DFT results

Within PBEsol, diffusion of the Si self-interstitial along the Σ5 (210)[001] symmetric tilt grain boundary in fluorite NiSi2 (remark: not checked against measurements) is found to have a ΔE_m ([001]) of 0.52 eV and a ΔE_m ([1-20]) of 0.52 eV.
Within PBEsol, Ta migration by the vacancy mechanism in Al (space group Fm-3m) (path: the lowest for long-range travel, on Al's site, paired with a vacancy of Al) is found to have a migration energy of 2.14 eV.
Within RPBE, the Si adatom on the terminating Si layer of C49-structured ZrSi2(021) (top atoms shifted to the lowest form found in the cut's own cell) (remark: the same calculation in r2SCAN missed its lab check on pure metals' adatoms; uses lower magnetic states in which it wasn't relaxed) is found to have a migration energy E_m for motion along [100] of 0.35 eV, an E_f + E_m, diffusion ∥ [100], stoichiometric, 300 °C of 0.56 eV and a ΔE_mig (∥ [100], relative to lowest metastable state on path) of 0.26 eV.
Within r2SCAN, vacancy-mediated migration of Ru in ZrC (zirconium carbide) (space group Fm-3m, No. 225) (on C's site, paired with a vacancy of C) (remark: not checked against measurements; activation energies built on it missed their lab check) is found to have a migration barrier in all three dimensions of 2.39 eV and a maximum saddle-point energy of the dopant-moving jumps, with the lowest dopant–vacancy pair as zero of 0.23 eV.
Within HSE06, V_N-mediated P_N diffusion in wurtzite aluminum nitride (path: the lowest for long-range travel within one plane, charge +1) (remark: not checked against measurements) is found to have a migration energy of 5.05 eV.
Within HSE06, Zn migration by the interstitial mechanism in 4H-SiC (space group P63mc) (path: the lowest for long-range travel within one plane, charge 0) (remark: not checked against measurements) is found to have a migration energy of 0.99 eV.
Sn interstitial migration in NiSi (nickel monosilicide) (space group Pnma, No. 62) (axes b < a < c) was studied in optB86b-vdW on r2SCAN geometries (remark: not checked against measurements), where its migration barrier E_m (∥ [010]) equals 1.65 eV, its migration barrier in all three dimensions equals 2.12 eV and its solution energy at the highest saddle point, relative to bulk Sn equals 5.86 eV.
Within r2SCAN, the Ta vacancy on Si-terminated CuAl2-type Ta2Si(211) (top atoms shifted to the lowest form found in the cut's own cell) (remark: this method missed its lab check on pure metals' adatoms; a lower path may exist; a lower form of the defect may exist; may include the magnetism of the slab's underside; uses lower magnetic states in which it wasn't relaxed; this form of the face wouldn't be stable in equilibrium) is found to have a migration energy E_m for motion along [-111] of 4.39 eV and an E_f + E_m, diffusion ∥ [-111], stoichiometric, 300 °C of 5.82 eV.
Within optB86b-vdW on r2SCAN geometries, vacancy-mediated migration of Mo in Ta2C (tantalum hemicarbide) (space group P-3m1, No. 164) (on Ta's site, paired with a vacancy of Ta) (remark: not checked against measurements; activation energies built on it missed their lab check) is found to have an in-plane migration barrier, (001) plane of 3.13 eV, an upper bound on the migration barrier for three-dimensional diffusion of 5.76 eV and a maximum saddle-point energy of the dopant-moving jumps, with the lowest dopant–vacancy pair as zero of 3.13 eV.
Within r2SCAN, Sn interstitial migration in β-silicon nitride (space group P63/m, No. 176) (path: the lowest for long-range travel along one line, charge +2) (remark: not checked against measurements) is found to have a migration energy of 0.08 eV, a ΔV_m (> 0 if the migration barrier rises under compression) of 0.2 Å³, a strain derivative of the migration barrier for biaxial strain in the (001) plane (tensile positive) of -11 meV/% and a change in migration barrier per unit tensile strain, uniaxial stress along [100] of -3 meV/%.
Within DD-r2SCAN, F interstitial migration in B1 magnesium oxide (path: the lowest for long-range travel, charge +1) (remark: not checked against measurements) is found to have a migration energy of 2.57 eV, a ΔV_m (> 0 if the migration barrier rises under compression) of 1.5 Å³, a lowest slope of migration energy vs. tensile biaxial strain in the (001) plane among hop orientations of -162 meV/%, a maximum ∂E_m/∂ε_biax over orientations, (001) plane, tensile strain positive of 45 meV/%, a smallest signed change in migration barrier per unit tensile strain over all orientations, uniaxial stress along [110] of -113 meV/% and an upper limit over orientations of the slope of hopping barrier versus tensile strain, uniaxial loading along [110] of 21 meV/%.
Within r2SCAN, V_Ti-mediated W_Ti diffusion in delta-titanium nitride (path: the lowest for long-range travel) (remark: not checked against measurements) is found to have a migration energy of 4.43 eV.
Within r2SCAN, Ag migration by the vacancy mechanism in HfN (space group Fm-3m) (on N's site, paired with a vacancy of N) (remark: not checked against measurements; activation energies built on it missed their lab check) is found to have a migration barrier in all three dimensions of 3.26 eV and a maximum saddle-point energy of the dopant-moving jumps, with the lowest dopant–vacancy pair as zero of 3.00 eV.
Within PBEsol, the molybdenum vacancy on the (111) face of body-centered cubic molybdenum (ideal cut) (remark: the same calculation in r2SCAN missed its lab check on pure metals' adatoms; this ideal face wouldn't be stable in equilibrium) is found to have a migration energy of 1.54 eV and an activation energy of diffusion, formation plus migration of 2.19 eV.
diffusion of the Si self-interstitial along the (103)[010] symmetric tilt grain boundary in C11b MoSi2 was studied in RPBE (remark: not checked against measurements), where its ΔE_m ([010]) equals 0.46 eV, its ΔE_m ([-301]) equals 1.68 eV, its excess migration barrier over bulk for the easiest direction equals 0.08 eV and its migration barrier in the easiest direction minus the bulk's, plus the segregation energy equals -0.70 eV.
Within RPBE on r2SCAN geometries, Al migration by the vacancy mechanism in CoSi2 (space group Fm-3m) (on Si's site, paired with a vacancy of Si) (remark: not checked against measurements; a structure wasn't relaxed in its final electronic state; a saddle isn't fully relaxed; an upper bound; activation energies built on it missed their lab check) is found to have a migration barrier in all three dimensions of 1.67 eV and a maximum saddle-point energy of the dopant-moving jumps, with the lowest dopant–vacancy pair as zero of 1.27 eV.
Within PBEsol, diffusion of the W self-interstitial along the (114)[1-10] symmetric tilt grain boundary in C11b WSi2 (remark: not checked against measurements; a path might leave an antisite behind) is found to have a ΔE_m ([1-10]) of 2.27 eV, a ΔE_m ([22-1]) of 2.48 eV, an excess migration barrier over bulk for the easiest direction of 0.69 eV and a migration barrier in the easiest direction minus the bulk's, plus the segregation energy of -5.18 eV.
Cr interstitial migration in monoclinic hafnium oxide (space group P21/c, No. 14) (path: the lowest for long-range travel along one line, charge +3) was studied in HSE06 (remark: not checked against measurements), where its migration energy equals 2.54 eV.
V_Cu-mediated Ta_Cu diffusion in fcc copper (path: the lowest for long-range travel) was studied in RPBE, where its migration energy equals 0.73 eV.
Interstitial Al in Pd2Al3 (space group P-3m1) was studied in RPBE (remark: the same calculation in r2SCAN missed its lab check on diffusion in compounds), where its activation energy for migration within the ab plane equals 0.76 eV, its activation energy for diffusion in the basal plane (formation + migration), stoichiometric crystal at 300 °C equals 1.30 eV, its E_m along c equals 0.41 eV and its defect formation energy plus migration barrier along the c axis, stoichiometric crystal at 300 °C equals 0.95 eV.
diffusion of the N vacancy along the (10-12) twin boundary in WC-type TaN was studied in r2SCAN (remark: not checked against measurements), where its ΔE_m ([1-210]) equals 2.51 eV, its ΔE_m ([10-1-1]) equals 3.94 eV, its excess migration barrier over bulk for the easiest direction equals -1.81 eV and its migration barrier in the easiest direction minus the bulk's, plus the segregation energy equals -3.73 eV.
Within r2SCAN, Co migration by the interstitial mechanism in wurtzite ZnO (space group P63mc) (path: the lowest for long-range travel within one plane, charge +2) (remark: a doubtful electronic state; not checked against measurements) is found to have a migration energy of 0.62 eV.
the Pt adatom on Al/Pt-terminated fluorite PtAl2(110) (ideal cut) was studied in PBEsol (remark: the same calculation in r2SCAN missed its lab check on pure metals' adatoms; this ideal face wouldn't be stable in equilibrium), where its migration energy E_m for motion along [-110] equals 2.18 eV and its diffusion barrier E_m perpendicular to [-110] equals 2.77 eV.
N migration by the interstitial mechanism in rutile GeO2 (space group P42/mnm) (path: the lowest for long-range travel, charge -1) was studied in r2SCAN (remark: not checked against measurements), where its migration energy equals 2.06 eV, its ΔV_m (> 0 if the migration barrier rises under compression) equals -3.0 Å³, its strain derivative of the migration barrier for biaxial strain in the (001) plane (tensile positive) equals 197 meV/%, its smallest signed change in migration barrier per unit tensile strain over all orientations, uniaxial stress along [100] equals 26 meV/% and its upper limit over orientations of the slope of hopping barrier versus tensile strain, uniaxial loading along [100] equals 78 meV/%.